We ran PBE+D3(BJ) on a 2D sheet of Sn3S5Se (Cm) (2 layers) (remark: doubtful) and found that its ionization energy is 6.18 eV.